DFT results

| Crystal | Space group | Case | Theory | Workfunction [eV] |
|---|---|---|---|---|
| MoCo2Al(110) surface | P4/mmm | 3.8 Å thick film | HISS | 4.23 |
| AmP(001) surface | Fm-3m | 11.3 Å thick film | SCAN+rVV10 | 3.80 |